Calculated properties

[optB88-vdW on rev-vdW-DF2 geometries] bare monoclinic HfO2(001), ordered monolayer of the thiol C7H8S (R-SH → RS* + H*, R = benzyl, H* on a surface anion) (remark: this kind of calculation missed its lab check; at one density or more, includes a rearrangement of the surface): packing density with the lowest energy per molecule (out of 2.53 and 3.79) = 2.53 molecules/nm²
[optB88-vdW on rev-vdW-DF2 geometries] pristine Rh(111), ordered monolayer of the phosphonic acid C18H39O3P (R-PO(OH)2 → RPO3H* + ½ H2, R = octadecyl) (remark: this kind of calculation missed its lab check): packing density with the lowest energy per molecule (out of 3.22, 4.02 and 4.6) = 4.60 molecules/nm²
[rev-vdW-DF2] bare Cu(100), ordered monolayer of the alkyne C8H6 (R-C≡CH → RCC* + ½ H2, R = phenyl) (remark: this kind of calculation missed its lab check): packing density with the lowest energy per molecule (out of 3.94, 4.51 and 5.26) = 3.94 molecules/nm²
[r2SCAN+rVV10 on rev-vdW-DF2 geometries] clean (100) facet of MgO, ordered monolayer of the amine C8H19N (R-NH2 → RNH2*, R = octyl) (remark: this kind of calculation missed its lab check): packing density with the lowest energy per molecule (out of 3.25, 3.79 and 4.55) = 4.55 molecules/nm²
[BEEF-vdW on rev-vdW-DF2 geometries] bare AlN(10-10), ordered monolayer of the thiol C6HF5S (R-SH → RS* + H*, R = pentafluorophenyl, H* on a surface anion) (remark: this kind of calculation missed its lab check): packing density with the lowest energy per molecule (out of 2.59, 3.24 and 4.32) = 2.59 molecules/nm²
[optB88-vdW on rev-vdW-DF2 geometries] bare anatase TiO2(101), ordered monolayer of the carboxylic acid C7HF5O2 (R-COOH → RCOO* + H*, R = pentafluorophenyl, H* on a surface anion) (remark: this kind of calculation missed its lab check): packing density with the lowest energy per molecule (out of 2.07, 2.58 and 3.45) = 2.58 molecules/nm²
[r2SCAN+rVV10 on rev-vdW-DF2 geometries] bare Au(111), ordered monolayer of the carboxylic acid C7H5F9O2 (R-COOH → RCOO* + ½ H2, R = 1H,1H,2H,2H-perfluorohexyl) (remark: this kind of calculation missed its lab check; without the herringbone reconstruction): packing density with the lowest energy per molecule (out of 2.29, 2.75 and 3.43) = 2.29 molecules/nm²
[BEEF-vdW on rev-vdW-DF2 geometries] pristine Ni(111), ordered monolayer of the phosphonic acid C2H7O3P (R-PO(OH)2 → RPO3H* + ½ H2, R = ethyl) (remark: this kind of calculation missed its lab check): packing density with the lowest energy per molecule (out of 3.21, 3.85 and 4.81) = 3.21 molecules/nm²
[rev-vdW-DF2] clean monoclinic ZrO2(-111), ordered monolayer of the carboxylic acid C13H10O2 (R-COOH → RCOO* + H*, R = biphenyl-4-yl, H* on a surface anion) (remark: this kind of calculation missed its lab check): packing density with the lowest energy per molecule (out of 2.25 and 4.51) = 2.25 molecules/nm²
[BEEF-vdW on rev-vdW-DF2 geometries] bare Pd(111), ordered monolayer of the carboxylic acid C5H10O2 (R-COOH → RCOO* + ½ H2, R = butyl) (remark: this kind of calculation missed its lab check; r2SCAN+rVV10's magnetism here may be an artefact): packing density with the lowest energy per molecule (out of 3.81, 4.36 and 5.09) = 4.36 molecules/nm²
[r2SCAN+rVV10 on rev-vdW-DF2 geometries] diamond(111), with one H on each top C atom, ordered monolayer of the alkyne C20H38 (C-H* + R-C≡CH → C-CH=CHR*, R = octadecyl) (remark: this kind of calculation missed its lab check): packing density with the lowest energy per molecule (out of 3.65, 4.56 and 5.21) = 5.21 molecules/nm²
[rev-vdW-DF2] bare α-Al2O3(1-102), ordered monolayer of the phosphonic acid C12H27O3P (R-PO(OH)2 → RPO3H* + H*, R = dodecyl, H* on a surface anion) (remark: this kind of calculation missed its lab check; at one density or more, protons moved, so the layer isn't quite the equation's product): packing density with the lowest energy per molecule (out of 2.74 and 4.11) = 4.11 molecules/nm²
[r2SCAN+rVV10 on rev-vdW-DF2 geometries] pristine Al(111), ordered monolayer of the sulfonic acid C12H26O3S (R-SO3H → RSO3* + ½ H2, R = dodecyl) (remark: this kind of calculation missed its lab check): packing density with the lowest energy per molecule (out of 3.63, 4.15 and 4.84) = 3.63 molecules/nm²
[BEEF-vdW on rev-vdW-DF2 geometries] pristine Ta(110), ordered monolayer of the amine C10H6F17N (R-NH2 → RNH2*, R = 1H,1H,2H,2H-perfluorodecyl) (remark: this kind of calculation missed its lab check): packing density with the lowest energy per molecule (out of 2.61, 3.26 and 3.72) = 2.61 molecules/nm²
[rev-vdW-DF2] bare tetragonal SrTiO3(001), TiO2-ended, ordered monolayer of the carboxylic acid C7H6O2 (R-COOH → RCOO* + H*, R = phenyl, H* on a surface anion) (remark: this kind of calculation missed its lab check): packing density with the lowest energy per molecule (out of 2.2, 3.3 and 4.95) = 3.30 molecules/nm²
[r2SCAN+rVV10 on rev-vdW-DF2 geometries] pristine Pt(111), ordered monolayer of the phosphonic acid C4H11O3P (R-PO(OH)2 → RPO3* + H2, R = butyl) (remark: this kind of calculation missed its lab check): packing density with the lowest energy per molecule (out of 3.75, 4.28 and 5) = 4.28 molecules/nm²